Within r2SCAN on HSE06 geometries, Ca on Y's site next to F on O's site in cubic Y2O3 (Ia-3) (charge +1, spin 1/2, on the Y site with 6 O at a mean 2.28 Å, about C1 symmetry) is found to have a total spin-up minus spin-down population of the Ca atoms of 0.00 electrons, a total spin-up minus spin-down population of the F atoms of 0.00 electrons, a total spin-up minus spin-down population of the O atoms of 1.03 electrons and a total spin-up minus spin-down population of the Y atoms of -0.03 electrons.